- MgZn3Se2Te2 (space group P3m1): HSE06 lowest zone-center optical phonon frequency (negative if imaginary) 32.12 cm-1
- ordered In2S0.5Se0.5Te2 (space group #6), on the lattice of Sb4SSeTe4: r2SCAN+D3(BJ) lowest zone-center optical phonon frequency (negative if imaginary) -31.19 cm-1
- orthorhombic Zr<sub>3</sub>NiN (space group #63): r2SCAN lowest zone-center optical phonon frequency (negative if imaginary) 105.5 cm-1
- CoNi3Al2 (space group P2/m): PBEsol lowest zone-center optical phonon frequency (negative if imaginary) 103.8 cm-1
- tetragonal Sr<sub>2</sub>GeO<sub>4</sub> (space group #139), +1% biaxial strain in the (001) plane: PBEsol lowest zone-center optical phonon frequency (negative if imaginary) 122.9 cm-1, ⟨ε<sub>∞</sub>⟩ 4.100, directionally averaged long-wavelength refractive index 2.025, linear birefringence (e-ray index minus o-ray index) -0.009
- trigonal MgLaAg<sub>2</sub>Hg<sub>2</sub> (space group #164): PBEsol lowest zone-center optical phonon frequency (negative if imaginary) 33.24 cm-1
- hcp Cd (space group P63/mmc), at 6 GPa: SOGGA (remark: doubtful: the k-mesh, or the interpolation on it, may be too coarse) lowest zone-center optical phonon frequency (negative if imaginary) 65.14 cm-1
- BiNbO4 (space group C2/c), +1% biaxial strain in the (001) plane: PBEsol lowest zone-center optical phonon frequency (negative if imaginary) 70.93 cm-1
- cubic Ru<sub>3</sub>Pt (space group #221), on the lattice of Fe3Pt: MACE-MPA-0 (machine-learned potential) lowest zone-center optical phonon frequency (negative if imaginary) 158.6 cm-1
- trigonal Cd<sub>3</sub>SSe<sub>2</sub> (space group #156): PBEsol lowest zone-center optical phonon frequency (negative if imaginary) 21.97 cm-1, isotropic average of the lattice thermal conductivity tensor at room temperature 5.874 W m-1 K-1, 300 K lattice thermal conductivity (LTC) transverse to the c axis 6.365 W m-1 K-1, average κ<sub>L</sub> at room temperature (isotopically pure) 6.007 W m-1 K-1
- tetragonal ZnHg<sub>4</sub>Se<sub>2</sub>Te<sub>3</sub> (space group #119): PBEsol lowest zone-center optical phonon frequency (negative if imaginary) 16.45 cm-1
- monoclinic P<sub>2</sub>Se (space group #11): rev-vdW-DF2 lowest zone-center optical phonon frequency (negative if imaginary) 72.14 cm-1
- tetragonal CaGa<sub>2</sub>SiN<sub>4</sub> (space group #121), at 6 GPa: r2SCAN lowest zone-center optical phonon frequency (negative if imaginary) 203.3 cm-1, ⟨ε<sub>∞</sub>⟩ 5.336, directionally averaged long-wavelength refractive index 2.310
- BaZnGa (space group P63/mmc): PBEsol lowest zone-center optical phonon frequency (negative if imaginary) 53.83 cm-1, e-ph resistivity at room temperature (I ∥ ab) 35.24 micro-ohm cm, phonon-limited resistivity along the c axis at room temperature 105.9 micro-ohm cm, electron-phonon coupling parameter 0.681, mean free path of electrons at room temperature 3.351 nm
- orthorhombic K<sub>3</sub>InP<sub>2</sub> (space group #72): r2SCAN lowest zone-center optical phonon frequency (negative if imaginary) 55.06 cm-1
- full-Heusler MnCo<sub>2</sub>Al: r2SCAN lowest zone-center optical phonon frequency (negative if imaginary) 246.0 cm-1
- monoclinic TaNbPt<sub>2</sub>Pd<sub>8</sub> (space group #12), +1.5% uniaxial strain along [100]: r2SCAN lowest zone-center optical phonon frequency (negative if imaginary) 56.10 cm-1
- NbGa3 (space group I4/mmm), +1.6% uniaxial strain along [001]: PET-OMat-S (machine-learned potential) lowest zone-center optical phonon frequency (negative if imaginary) 81.71 cm-1
- BeHgZnS3 (space group P3m1): PBEsol lowest zone-center optical phonon frequency (negative if imaginary) 31.10 cm-1, isotropic average of the lattice thermal conductivity tensor at room temperature 2.191 W m-1 K-1, 300 K lattice thermal conductivity (LTC) transverse to the c axis 2.959 W m-1 K-1, c-axis lattice thermal conductivity at room temperature 0.655 W m-1 K-1, average κ<sub>L</sub> at room temperature (isotopically pure) 2.249 W m-1 K-1
- hexagonal TiRuGa (space group #189): PET-OMat-S (machine-learned potential) lowest zone-center optical phonon frequency (negative if imaginary) 89.44 cm-1
- SrMnRuP2 (space group I-4m2): r2SCAN (remark: not the ground state; doubtful: it relaxed to a cell whose proportions differ from the given one's by over 8%) lowest zone-center optical phonon frequency (negative if imaginary) 100.0 cm-1
- tetragonal CaCu<sub>2</sub>SiS<sub>4</sub> (space group #121): LDA lowest zone-center optical phonon frequency (negative if imaginary) 53.59 cm-1
- delafossite CuAlO<sub>2</sub> (space group #166): r2SCAN lowest zone-center optical phonon frequency (negative if imaginary) 155.0 cm-1, isotropic average of the lattice thermal conductivity tensor at room temperature 66.92 W m-1 K-1, 300 K lattice thermal conductivity (LTC) transverse to the c axis 59.95 W m-1 K-1, c-axis lattice thermal conductivity at room temperature 80.86 W m-1 K-1, average κ<sub>L</sub> at room temperature (isotopically pure) 67.92 W m-1 K-1 [lab value: thermal conductivity 3.5 W/(m K) (delafossite, 298 K, bulk material), thermal conductivity 3.5 W/(m K) (delafossite, 298 K)]
- orthorhombic Ti<sub>2</sub>TaMo<sub>3</sub> (space group #65), +1% uniaxial strain along [100]: r2SCAN lowest zone-center optical phonon frequency (negative if imaginary) 119.8 cm-1